Simulation summary

Q: What does HSE06 give for a thin film exposing the (001) face of CrAl2 (about 12 Å thick, with magnesium in place of the outermost aluminum)?
A: The density of states within about 0.2 eV of the Fermi level is 0.387 states/eV per atom, the spin polarisation near the Fermi level is -17.62 % and the largest spin moment on one atom is 3.664 μB.